DFT results

ωB97M-V/SMD//B3LYP-D4 gives the aqueous cleavage of the Si-N bond of Si(OH)F2-NHSiH3 (a cluster model of silicon nitride) by HF2⁻ (3 further explicit waters, etchant at 1 mol/L, associative path) (remark: this method missed its lab check; the change with temperature is unreliable; ωB97M-V's Si-N barriers are far below those from measured etch rates) a largest free energy barrier at 80 °C measured from the reactants or any preceding minimum of 30.5 kJ/mol and a log10 of the per-bond transition state theory rate in s⁻¹ at 80 °C in 1 M etchant of 8.4. r²SCAN+rVV10 gives one Hf atom on free-standing monolayer 1H-WS2 with O in place of one S of the upper face (where it lands from above, in a periodic sheet of 81 atoms) a highest occupied molecular orbital (HOMO) energy with respect to the vacuum on the atom's side of the sheet of -4.30 eV and a LUMO energy relative to the vacuum level on the atom's side of -3.80 eV. r2SCAN meta-GGA predicts that a defect pair of a substitutional Si impurity at the Hf site and a substitutional Zr impurity at the Hf site in polar orthorhombic HfO2 [Pca2_1, #29] (charge state -2, C1 symmetry) has a length of the shortest Si–O bond at the defect center of 1.746 Å and a net μ_spin of 0 μB. r²SCAN+rVV10 predicts that an adsorbed copper cluster of 4 atoms on clean InP(110) (remark: this method missed its lab check; reactions weren't searched for, so a lower one may exist) has an energy of the configuration with broken surface bonds relative to the lowest-energy intact one of -0.41 eV. PBEsol on HSE06 geometries predicts that a vacancy on the Ge sublattice in rutile GeO2 [P4_2/mnm, #136] (charge -2, spin 1, about Ci symmetry, nucleus: Ge with 6 O at 1.77 to 1.95 Å, 3.5 Å from the atom with the most spin, mean of 2 alike) (remark: the isotropic part lacks core polarization) has a ⁷³Ge Fermi contact hyperfine interaction of 1.41 MHz and a ⁷³Ge anisotropic hf coupling A_aniso (A∥ = A_iso + 2A_aniso) of -0.02 MHz. r²SCAN+rVV10//rev-vdW-DF2 gives the reaction Ru(CH2CHCHCH2)(PhEt)* → Ru(CH2CHCHCH2)* + PhEt* on Ru(0001) precovered with 7.5 NH per nm² (1.59 nm² cell, PhEt: ethylbenzene) (remark: the same calculation in rev-vdW-DF2 missed its lab check on clean surfaces' barriers; the saddle is mainly another motion than the bond's breaking) a forward activation barrier from the adsorbed reactant of 0.40 eV, a transition-state energy referenced to the vapor-phase reactant of -1.19 eV and a ΔETS relative to the clean surface (gas-phase reference for both) of 2.63 eV. scalar-relativistic MP2 gives an isolated pair of neutral Ru and Hg atoms (lowest electronic state found, spin-unrestricted) (remark: unlike r2SCAN's) a number of excess majority-spin electrons at a distance of 1.3 Å of 0.00, a number of excess majority-spin electrons at a distance of 1.4 Å of 0.00, a number of excess majority-spin electrons at a distance of 1.5 Å of 0.00, a number of excess majority-spin electrons at a distance of 1.6 Å of 0.00 and a number of excess majority-spin electrons at a distance of 2.2 Å of 2. r²SCAN with HSE06 band edges gives a substitutional C impurity at the Ga site in cubic GaAs (remark: such peaks were too low in GaN; this method missed its lab check on levels) a PL peak position for radiative hole capture by the 0 charge state of 0.78 eV. HSE06 hybrid DFT predicts that a C dangling bond (backed by three Si) near the interface of nitrided SiO2 on the polar faces of 4H-SiC (1.0 Å into the 4H-SiC from interface 2, the C face, (000-1), of 4H-SiC against nitrided SiO2) (remark: one site in one model; this method failed its lab check) has a (0/-1) charge transition level above the VBM of 4H-SiC of 1.71 eV. r2SCAN meta-GGA predicts that amorphous indium gallium zinc oxide (In:Ga:Zn = 3:1:2 in atomic ratio) with interstitial oxygen (at a site where it rests at charge 0 as a peroxide ion, with O bonded to Ga at 1.92 Å, Zn at 1.98 Å, and O bonded to Ga at 2.02 Å, Ga at 2.09 Å, Fermi level at the conduction band minimum, against ½O2) (remark: a learned potential made the glass; not checked against measurements, and a related check on crystals missed; one site in one model) has an energy required to form the defect in charge state 0 of 0.71 eV and an energy required to form the defect in charge state -2 of -0.19 eV. RPBE//r²SCAN+rVV10 predicts that the reaction SiH3* → SiH2* + H* (decomposition of an adsorbed fragment; the group's H moves to a surface C atom that is two bonds from its site) at two neighbouring top atoms (C-SiH3 and bare C) on otherwise H-covered 4H-SiC(000-1) (0.98 nm² cell) (remark: not checked against measurements) has a ΔrE of -0.46 eV. B2GP-PLYP-D3(BJ)//ωB97X-D3(BJ) predicts that the gas-phase ion-pair formation e⁻ + Ru(tBu-dad) → Ru⁺ + tBu-dad⁻ + e⁻ (tBu-dad: 1,4-di-tert-butyl-1,4-diazabutadiene) (remark: not checked against measurements; a ground state's spin is unsure; an atom's spin-orbit lowering may be too small) has a thermodynamic threshold (T = 0 K) of 9.56 eV.